DFT-r2SCAN predicts that tetragonal HfNbN2 (space group I41/amd) has a formation energy of -1.50 eV/atom.

DFT-r2SCAN gives rhombohedral K2Sc2Se3 (space group R-3m) a formation energy of -1.57 eV/atom.

r2SCAN+rVV10 predicts that orthorhombic Zn2PI (space group Pna21) has a formation energy of -0.43 eV/atom.

r2SCAN+rVV10 gives tetragonal Li2HgSiSe4 (space group I-42m) a formation energy of -0.81 eV/atom.

DFT-r2SCAN predicts that hexagonal LaP (space group P63/mmc) has a formation energy of -1.78 eV/atom. Measurements on LaP (NaCl type, Fm-3m) find a formation enthalpy of -72.2 kcal/mol, or -1.57 eV/atom.

DFT-PBEsol predicts that trigonal CoRu3B6 (space group P3m1) has a formation energy of -0.33 eV/atom.

r2SCAN+rVV10 predicts that orthorhombic RbCu2VTe4 (space group Ama2) has a formation energy of -0.51 eV/atom.

DFT-r2SCAN gives rhombohedral Al2C (space group R-3m) a formation energy of -0.03 eV/atom.